Computed values

Q: What does HSE06 on r2SCAN+rVV10 geometries give for Al in place of Zr paired with a vacancy of O at the 180° domain wall on (100) in polar orthorhombic (Pca21) ZrO2 (with the tetragonal pattern kept and the polar layers in register, charge +1, defect at (0, 0, 0) and (0.25, -0.25, 0.25) of the non-polar parent's cell, 3-fold O site, one defect per 51 Å² of wall) (remark: not checked against measurements; the defect partly reverses its neighbours; uncorrected for its images' field, which can attract the wall)?
A: The size of its energy difference between the two domains is 0.123 eV.

Task: estimate the r2SCAN+rVV10 result for V_O at the 180° (100) DW in polar o-phase HfO$_{2}$ (Pca2_1) (with the tetragonal pattern reversed and the polar layers in register, charge +1, defect at (0.25, 0.75, 0.25) of the non-polar parent's cell, 3-fold O site, one defect per 51 Å² of wall) (remark: not checked against measurements; uncorrected for its images' field, which can attract the wall).
Answer: size of its energy difference between the two domains 0.000 eV

Task: estimate the PBEsol on r2SCAN+rVV10 geometries result for Y in place of Zr paired with a vacancy of O at the 180° domain wall on (010) in polar orthorhombic (Pca21) ZrO2 (with the tetragonal pattern kept and the polar layers in register, charge +1, defect at (0, 0, 0) and (-0.25, -0.25, 0.25) of the non-polar parent's cell, 3-fold O site, one defect per 54 Å² of wall) (remark: not checked against measurements; uncorrected for its images' field, which can attract the wall).
Answer: size of its energy difference between the two domains 0.034 eV

Q: What does r2SCAN+rVV10 give for the Al-for-Hf substitution at a (011)-plane 90° domain wall with head-to-tail polarization in the Pca2_1 phase of HfO$_{2}$ ((a,c,b) twin with b↔c, q = -1 defect at (0, 0, 0) in nonpolar parent cell coordinates, DW area 74 Å² per defect) (remark: not checked against measurements; the periodic cell distorts the wall's potential step; uncorrected for its images' field, which can attract the wall)?
A: The size of its energy difference between the two domains is 0.000 eV.